DFT results

## HfSi7C8 [P3m1]
DFT (PBE) results
calculated band gap: 1.07 eV

## ordered Cd0.5Zn0.5S [P3m1], ε = +1.5% along [1-100], all other strain components zero
GLLB-SC results
calculated band gap: 2.49 eV

## Cs2Pb2Br5I [Cmmm]
HSE06@PBE results
calculated band gap: 2.04 eV

## NbTi3O8 [P2/m], +4.5% shear strain between [010] and [001]
r2SCAN meta-GGA results
calculated band gap: 0.00 eV